First-principles data

Task: estimate the HSE06 with spin-orbit coupling, on the junction's k-mesh result for tetragonal KMgP (P4/nmm).
Answer: theoretical band gap of the junction's crystal, with spin-orbit coupling 2.48 eV

Task: estimate the DFT (r2SCAN) result for Ta5W2 (I4/mmm).
Answer: formation energy -0.06 eV per atom

Q: What does DFT (r2SCAN) give for delafossite CuGaO2 (R-3m) (temperature: 300)?
A: The lattice thermal conductivity in its best direction at 300 K by the Boltzmann equation in r2SCAN is 42.76 W/(m K), the mean lattice thermal conductivity with one isotope of each element at 300 K by the Boltzmann equation in r2SCAN is 30.47 W/(m K), the share of the heat-carrying phonons' scattering that is by four-phonon collisions at 300 K by the Boltzmann equation in r2SCAN is 14.1 %, the free path beyond which half of the heat is carried at 300 K by the Boltzmann equation in r2SCAN is 138.0 nm, the lattice thermal conductivity along a at 300 K by the Boltzmann equation in r2SCAN is 23.54 W/(m K) and the lattice thermal conductivity along b at 300 K by the Boltzmann equation in r2SCAN is 23.54 W/(m K).

Q: What does G0W0 from r2SCAN (with r2SCAN's spin-orbit coupling added) give for cubic Rb2KAlF6 (Fm-3m)?
A: The theoretical least direct gap by G0W0 with spin-orbit coupling is 11.52 eV and the theoretical excess of the least direct gap over the band gap by G0W0 with spin-orbit coupling is 0.00 eV.

Q: What does Boltzmann equation in r2SCAN give for trigonal Mg4As2O9 (P-3c1)?
A: The share of the lattice thermal conductivity that is tunnelling between modes at 300 K by the Boltzmann equation in r2SCAN is 6.53 %, the ratio of the best direction's lattice thermal conductivity to the worst's at 300 K by the Boltzmann equation in r2SCAN is 1.04, the lattice thermal conductivity in its worst direction at 300 K by the Boltzmann equation in r2SCAN is 10.43 W/(m K), the mean width of the phonons, as a share of their frequency, at 300 K by the Boltzmann equation in r2SCAN is 1.40 %, the mean lattice thermal conductivity at 300 K by the Boltzmann equation in r2SCAN is 10.69 W/(m K) and the mean lattice thermal conductivity in r2SCAN at 300 K in grains of 20 nm is 4.02 W/(m K).

Q: What does hybrid DFT (HSE06) give for rhombohedral GaAl4Sb5 (R3m)?
A: The net magnetic moment is 0.00 μB per atom.

Q: What does HSE06+D3 give for orthorhombic Zn(OH)2 (P2_12_12_1)?
A: The theoretical band gap is 4.94 eV.

Task: estimate the DFT (r2SCAN) result for Er3TlS (Pnma).
Answer: density 9.82 g/cm³, energy above competing phases 8 meV/atom and states at Fermi level 0.48 per eV per atom

Q: What does r2SCAN, of the electrons alone, at long wavelengths give for orthorhombic LiHgI3 (Cmc2_1)?
A: The birefringence is 0.224 and the refractive index is 2.176.

Task: estimate the hybrid DFT (HSE06) result for monoclinic Y4Ga2O9 (P2_1/c).
Answer: theoretical band gap 5.35 eV

Q: What does DFT (r2SCAN) give for the orthorhombic Fe5Ni(001) surface (Cmmm)?
A: The surface energy is 2.44 J/m².

Q: What does DFT (r2SCAN) give for the (31-1) surface of ErBO3 (C2/c)?
A: The surface energy is 0.99 J/m².